Calculated properties

With r2SCAN, we obtain for monoclinic KNaH2S2 (No. 6) (under biaxial strain of -1.5% in the (001) plane, other dimensions fixed) a lowest optical phonon at the zone centre (negative if imaginary) of 63.60 cm⁻¹, a mean electronic relative permittivity of 2.925 and a long-wavelength refractive index (mean over directions) of 1.710.
Calculations on orthorhombic ZrTiGe2Se8 (No. 71) with MACE-MPA-0 (machine-learned potential) yield a lowest optical phonon at the zone centre (negative if imaginary) of -83.28 cm⁻¹.
With PBE, we obtain for orthorhombic TiGeO4 (No. 65) ((001)-plane biaxial strain: -1.6%) a lowest optical phonon at the zone centre (negative if imaginary) of 89.99 cm⁻¹.
With RPBE, we obtain for trigonal Al2NP (No. 156) a lowest optical phonon at the zone centre (negative if imaginary) of 149.2 cm⁻¹.